Calculated properties

According to LAK ΔSCF on r2SCAN geometries, an O atom (of a hydroxyl; neighbours In at 2.09 Å (which has 5 O), In at 2.14 Å (6 O), In at 2.55 Å (6 O); H at 0.992 Å; 0.99 Å from the defect) at interstitial H (charge +1; as a hydroxyl; nearest metals In at 2.5 Å, In at 2.5 Å, In at 2.8 Å, In at 3.0 Å and In at 3.1 Å) in a-InGaO (In:Ga = 2:1) (remark: a learned potential made the glass; without the cell's charged background, about 0.2 eV higher per unit of positive charge) has a XPS chemical shift ΔE$_b$ of the O 1s level relative to its mean in the defect-free film of 1.69 eV. According to r2SCAN ΔSCF on HSE06 geometries, an O atom (bonded to 1 Si at 1.68 Å and 2 Al at 1.89 to 1.91 Å; 2.6 Å from the defect's centre; 0.2 Å into the amorphous SiO2 from the interface) at an O vacancy with added H (charge +1; 1.1 Å into the amorphous Al2O3 from the interface) in a stack of amorphous Al$_2$O$_3$ film on amorphous SiO$_2$ (remark: atoms' shifts narrowly missed their lab check; one small model of the interface) has a defect-induced shift in the O 1s binding energy of the same atom of 1.00 eV. According to r2SCAN ΔSCF, a Hf-for-Ge substitution complexed with a P-for-Ge substitution in alpha-quartz GeO$_2$ (charge +1, atom: O with 1 P at 1.52 Å and 1 Hf at 2.01 Å, 1.5 Å from the defect) (remark: such values missed their lab check) has a binding-energy shift of the O 1s photoemission peak from its position in the defect-free material of 1.53 eV, an O 1s BE shift due to initial-state effects, relative to the perfect lattice of 1.03 eV and a screening contribution to the O 1s binding-energy shift with respect to the pristine crystal of 0.50 eV. At the HSE06 ΔSCF level, an O atom (bonded to 3 Si at 1.75 to 1.89 Å; 1.8 Å from the defect's centre; 1.4 Å into the amorphous SiO2 from the interface) at a Si dangling bond (backed by three O) (charge +1; 1.0 Å into the amorphous SiO2 from the interface) in a stack of model 2 of the SiO$_2$/Si(111) interface (remark: atoms' shifts narrowly missed their lab check; one small model of the interface) shows a ΔBE(O 1s) vs. the interior mean of defect-free amorphous SiO$_2$ of 1.70 eV. According to LAK ΔSCF on r2SCAN geometries, an O atom (neighbours Ga at 1.87 Å (which has 4 O), Zn at 1.97 Å (4 O), Zn at 2.08 Å (4 O), Ga at 2.10 Å (5 O); 2.49 Å from the defect) at interstitial H (charge -1; as H on metal; nearest metals Ga at 1.7 Å, Zn at 1.8 Å, Ga at 2.8 Å, Ga at 3.0 Å and Ga at 3.1 Å) in non-crystalline In–Ga–Zn oxide with [In]:[Ga]:[Zn] = 1:4:1 (remark: not checked against measurements; a learned potential made the glass; usually not the lowest form at this charge; without the cell's charged background, about 0.2 eV higher per unit of positive charge) has a XPS chemical shift ΔE$_b$ of the O 1s level relative to its mean in the defect-free film of -0.22 eV. At the LAK ΔSCF on r2SCAN geometries level, an O atom (neighbours Ga at 1.92 Å (which has 5 O), In at 2.13 Å (6 O), In at 2.14 Å (6 O), In at 2.38 Å (6 O)) in amorphous In-Ga oxide (In:Ga = 1:2) (defect-free, quenched sample 3) (remark: not checked against measurements; a learned potential made the glass) shows a XPS chemical shift ΔE$_b$ of the O 1s level relative to its mean in the defect-free film of -0.50 eV. According to r2SCAN ΔSCF, an O atom (bonded to 1 Ta at 2.10 Å and 3 Hf at 2.12 to 2.34 Å; 2.6 Å from the defect's centre; 2.0 Å into the amorphous HfO2 from the electrode's outer plane) at an O vacancy (2.0 Å into the amorphous HfO2 from the electrode's outer plane) in a stack of amorphous HfO$_2$ film with TaN(001) top and bottom electrodes and 4.8 × 10¹⁴ cm⁻² of extra oxygen (remark: atoms' shifts narrowly missed their lab check; one small model of the interface; the stack has a lower, rebuilt form; includes a wider rearrangement of the stack; atoms move off their sites) has a defect-induced shift in the O 1s binding energy of the same atom of 0.02 eV. At the HSE06 ΔSCF on r2SCAN+rVV10 geometries level, an O atom (in a molecule with no bond to the surface; bonded to C; accepting 2 H bonds from O) of intact adsorbed butanal on hydroxylated α-Al$_2$O$_3$(0001) slab carrying 15.3 bridging OH groups per square nanometer of surface (coverage 0.73 per nm²) (remark: not checked against measurements; less sure, as electrons probably drifted into a level that the hole pulls down) shows a core-level O 1s binding-energy shift (relative to O bonded to C in gaseous butanal) of -1.38 eV. According to r2SCAN ΔSCF, Tc on Mg's site in MgO in Fm-3m (charge -1, atom: O with 5 Mg at 1.98 to 2.08 Å and 1 Tc at 2.25 Å, 2.2 Å from the defect) (remark: such values missed their lab check) has a binding-energy shift of the O 1s photoemission peak from its position in the defect-free material of -0.65 eV, an O 1s BE shift due to initial-state effects, relative to the perfect lattice of -0.43 eV and a screening contribution to the O 1s binding-energy shift with respect to the pristine crystal of -0.22 eV. At the PBEsol ΔSCF on HSE06 geometries level, an O atom (bonded to 3 Al at 1.79 to 1.82 Å; 4.4 Å from the defect's centre; 0.8 Å into the amorphous Al2O3 from the interface) at an O vacancy (charge 0; 5.1 Å into the amorphous Al2O3 from the interface) in a stack of amorphous Al$_2$O$_3$ film on amorphous InGaZnO$_4$ (remark: atoms' shifts narrowly missed their lab check; one small model of the interface) shows a ΔBE(O 1s) vs. the interior mean of defect-free amorphous Al$_2$O$_3$ of 0.08 eV, an initial-state contribution to the O 1s core-level shift relative to the mean line position inside defect-free amorphous Al$_2$O$_3$ of 0.19 eV and an O 1s binding energy shift arising from final-state effects, relative to the average line inside the amorphous Al$_2$O$_3$ in the absence of the defect of -0.11 eV. According to r2SCAN ΔSCF on r2SCAN+rVV10 geometries, an O atom (in C3H7O; bonded to C, and to 3 Mo of the surface) of reacted Ti(OiPr)4 (split into C9H21O3Ti (on Mo and O) and C3H7O (on Mo)) on O-covered Mo(110) (0.50 ML, threefold sites, 2×1) (coverage 0.55 per nm²) (remark: not checked against measurements; other products may be lower) has a core-level O 1s binding-energy shift (relative to O bonded to C and Ti in gaseous Ti(OiPr)4, after adding the adsorbate-free surface's work function) of 0.56 eV, an initial-state part of the O 1s shift (relative to O bonded to C and Ti in gaseous Ti(OiPr)4, after adding the adsorbate-free surface's work function) of 3.00 eV and a final-state (screening) part of the O 1s shift (relative to O bonded to C and Ti in gaseous Ti(OiPr)4, after adding the adsorbate-free surface's work function) of -2.44 eV. At the r2SCAN ΔSCF level, the O atom (of those within 4 Å) whose 1s level changes most at an O vacancy holding one H (charge -1; with two electrons trapped on metals) in amorphous InGaZnO$_4$ generated with a cooling rate of 3 K/ps (remark: not checked against measurements; a learned potential made the glass; without the cell's charged background, about 0.2 eV higher per unit of positive charge; some sites may ionize in a larger cell; some sites include a lasting rearrangement of the glass; most sites are probably less stable than at charge +1) shows a mean O 1s binding energy of the 6 sites bound to 1 In, 1 Ga and 1 Zn minus that of all O atoms in the defect-free film of -0.48 eV. According to r2SCAN ΔSCF, an O atom (of a hydroxyl; neighbours Zn at 1.97 Å (which has 4 O), Zn at 2.04 Å (4 O), Zn at 2.12 Å (5 O); H at 0.987 Å; 0.99 Å from the defect) at interstitial H (charge +1; as a hydroxyl; nearest metals Zn at 2.4 Å, Zn at 2.4 Å, Zn at 2.5 Å, Zn at 2.5 Å and Zn at 2.7 Å) in amorphous Ga-Zn oxide (Ga:Zn = 1:5) (remark: a learned potential made the glass; without the cell's charged background, about 0.2 eV higher per unit of positive charge) has a XPS chemical shift ΔE$_b$ of the O 1s level relative to its mean in the defect-free film of 1.29 eV. According to PBEsol ΔSCF on HSE06 geometries, an O atom (bonded to 3 Hf at 2.03 to 2.12 Å; 2.8 Å from the defect's centre; 5.8 Å into the amorphous HfO2 from the other interface) at interstitial H (charge -1; 4.2 Å into the amorphous HfO2 from the interface) in a stack of amorphous HfO2 on amorphous Al2O3 (remark: atoms' shifts narrowly missed their lab check; one small model of the interface; includes a wider rearrangement of the stack) has a defect-induced shift in the O 1s binding energy of the same atom of -0.12 eV, an O 1s binding-energy shift excluding final-state screening, vs. the same atom with no defect of -0.07 eV and a core-hole screening contribution to the O 1s shift with respect to the same atom in the absence of the defect of -0.05 eV. At the r2SCAN ΔSCF level, an added O atom (bonded to 1 Al at 1.84 Å and 4 Ti at 2.03 to 2.08 Å; 4.0 Å into the electrode from the electrode's outer plane) at interstitial O (4.0 Å into the electrode from the electrode's outer plane) in a stack of Ti$_3$AlC(001)/a-HfO$_2$/Ti$_3$AlC(001) stack (remark: atoms' shifts narrowly missed their lab check; one small model of the interface; the stack's own moments are left out; the shift's zero is unsure by a few tenths of an eV; includes this model's interface dipole) shows an O 1s core-level shift relative to the mean binding energy 3 to 5.5 Å from the metal in defect-free amorphous HfO$_2$ of 0.20 eV. According to LAK ΔSCF on r2SCAN geometries, an O atom (neighbours Zn at 1.90 Å (which has 2 O), Zn at 1.96 Å (4 O), Zn at 2.03 Å (5 O), Zn at 2.08 Å (4 O); 2.83 Å from the defect) at an O vacancy (charge 0; the missing O was bonded to 1 In and 2 Zn; nearest metals Zn at 1.2 Å, In at 1.8 Å, Zn at 2.5 Å, Zn at 3.3 Å and Zn at 3.3 Å) in non-crystalline In–Ga–Zn oxide with [In]:[Ga]:[Zn] = 2:1:3 (remark: not checked against measurements; a learned potential made the glass) has a XPS chemical shift ΔE$_b$ of the O 1s level relative to its mean in the defect-free film of 0.15 eV. According to r2SCAN ΔSCF, an O atom (bonded to 1 Si at 1.66 Å and 3 Al at 1.96 to 2.05 Å; bonded to the added Si; 3.2 Å into the amorphous Al2O3 from the electrode's outer plane) at Si on Al's site (3.1 Å into the amorphous Al2O3 from the electrode's outer plane) in a stack of W(110)/a-Al$_2$O$_3$/W(110) (+6.2 O/nm²) (remark: atoms' shifts narrowly missed their lab check; one small model of the interface; the stack has a lower, rebuilt form; includes a wider rearrangement of the stack) has a defect-induced shift in the O 1s binding energy of the same atom of 0.73 eV. According to PBEsol ΔSCF on r2SCAN geometries, a Sr-for-La substitution in rhombohedral AlLaO$_3$ (charge -1, atom: O with 2 Al at 1.89 Å, 1 Sr at 2.58 Å and 3 La at 2.66 to 2.78 Å, 2.6 Å from the defect) (remark: such values missed their lab check) has a binding-energy shift of the O 1s photoemission peak from its position in the defect-free material of -0.21 eV. At the r2SCAN ΔSCF level, an O atom (bonded to 2 Hf at 2.12 to 2.26 Å and 2 Zr at 2.17 to 2.23 Å; 3.6 Å from the defect's centre; 4.1 Å into the orthorhombic Hf0.5Zr0.5O2 from the electrode's outer plane that the polarization points towards) at interstitial H (1.4 Å outside the electrode's outer plane that the polarization points towards) in a stack of orthorhombic Hf0.5Zr0.5O2 between W(001) electrodes (remark: atoms' shifts narrowly missed their lab check; one small model of the interface; the shift's zero is unsure by a few tenths of an eV) shows an oxygen 1s binding-energy shift relative to the mean line of defect-free orthorhombic Hf$_{0.5}$Zr$_{0.5}$O$_2$ atoms 3 to 5.5 Å from the metal of 0.20 eV. At the r2SCAN ΔSCF level, an O atom (neighbours Ga at 1.91 Å (which has 3 O), Zn at 1.94 Å (4 O), Zn at 2.00 Å (4 O), Zn at 2.00 Å (3 O); 2.5 Å from the defect) at an O vacancy holding one H (charge +1; as H on metal; the missing O was bonded to 1 Ga and 3 Zn; nearest metals Ga at 1.7 Å, Zn at 2.2 Å, Zn at 2.3 Å, Zn at 2.6 Å and Zn at 3.4 Å) in a-GaZnO (Ga:Zn = 1:2) (remark: not checked against measurements; a learned potential made the glass; without the cell's charged background, about 0.2 eV higher per unit of positive charge) shows a XPS chemical shift ΔE$_b$ of the O 1s level relative to its mean in the defect-free film of 0.25 eV. At the r2SCAN ΔSCF on r2SCAN+rVV10 geometries level, an O atom (bonded to O, and to Pt of the surface) of intact adsorbed O2 on bare (111)-oriented platinum surface (coverage 0.94 per nm²) (remark: not checked against measurements) shows a shift in O 1s core ionisation energy (binding energy plus adsorbate-free surface work function) relative to oxygen attached to 2 H in H$_2$O gas of -3.57 eV, an initial-state O 1s binding energy shift (vs. O bound to 2 H in gaseous H$_2$O, work function of the adsorbate-free surface added) of 2.77 eV and a final-state (FS) term of the O 1s CLS (ref. O bound to 2 H in H$_2$O gas, adsorbate-free surface WF added) of -6.34 eV. According to HSE06 ΔSCF, an O atom (bonded to 1 Al at 1.81 Å and 2 Ga at 1.91 Å; 1.9 Å from the defect's centre; 0.3 Å into the amorphous Al2O3 from the interface) at a Ga dangling bond (backed by two As and one O) (charge 0; spin moment 1 μB; 0.5 Å into the GaAs from the interface) in a stack of Al$_2$O$_3$/Ga-terminated GaAs(001) (remark: atoms' shifts narrowly missed their lab check; one small model of the interface; the mean of any spin-split line) has a ΔBE(O 1s) vs. the interior mean of defect-free amorphous Al$_2$O$_3$ of -1.23 eV. According to HSE06 ΔSCF on r2SCAN geometries, an O atom (neighbours Zn at 1.94 Å (which has 4 O), Ga at 1.99 Å (4 O), Zn at 2.09 Å (4 O), In at 2.16 Å (5 O); 2.35 Å from the defect) at an O vacancy holding one H (charge +1; as H on metal; the missing O was bonded to 2 Ga and 2 Zn; nearest metals Ga at 1.8 Å, Ga at 1.9 Å, Zn at 2.5 Å, Zn at 2.7 Å and Zn at 3.3 Å) in non-crystalline In–Ga–Zn oxide with [In]:[Ga]:[Zn] = 1:1:4 (remark: not checked against measurements; a learned potential made the glass; includes a lasting rearrangement of the glass; without the cell's charged background, about 0.2 eV higher per unit of positive charge) has a XPS chemical shift ΔE$_b$ of the O 1s level relative to its mean in the defect-free film of 0.45 eV. According to HSE06 ΔSCF on r2SCAN geometries, a Cu-for-Si substitution in orthorhombic Si$_2$N$_2$O in #36 (charge -3, atom: O with 1 Si at 1.55 Å and 1 Cu at 2.03 Å, 2.0 Å from the defect) (remark: such values missed their lab check) has a binding-energy shift of the O 1s photoemission peak from its position in the defect-free material of -4.96 eV.